{"compound": "Cs2F4O2W", "space_group": "C2/m", "method": "PBEsol", "mean electronic relative permittivity": 2.748, "long-wavelength refractive index (mean over directions)": 1.658}
{"compound": "NaAuGeSe2", "space_group": "P2/c", "method": "r2SCAN", "mean electronic relative permittivity": 8.005, "long-wavelength refractive index (mean over directions)": 2.829}
{"compound": "Ba5SSe3SrTe2", "space_group": "Cm", "method": "r2SCAN", "mean electronic relative permittivity": 4.926, "long-wavelength refractive index (mean over directions)": 2.220}
{"compound": "Ba3In2P4", "space_group": "C2/c", "method": "r2SCAN", "mean electronic relative permittivity": 8.409, "long-wavelength refractive index (mean over directions)": 2.900}
{"compound": "HfLi3NaS4", "space_group": "P-43m", "method": "PBEsol", "mean electronic relative permittivity": 3.435, "long-wavelength refractive index (mean over directions)": 1.853, "birefringence (extraordinary less ordinary index)": 0.000}
{"compound": "BrF3PdRbTl", "space_group": "Pm", "system": "+2% biaxial strain in the (001) plane", "method": "PBEsol", "mean electronic relative permittivity": 3.333, "long-wavelength refractive index (mean over directions)": 1.826}
{"compound": "RbTe", "space_group": "Pbam", "method": "PBEsol", "remark": "doubtful", "mean electronic relative permittivity": 6.856, "long-wavelength refractive index (mean over directions)": 2.618}
{"compound": "Br3Cd", "space_group": "C2", "method": "PBEsol", "mean electronic relative permittivity": 3.745, "long-wavelength refractive index (mean over directions)": 1.935}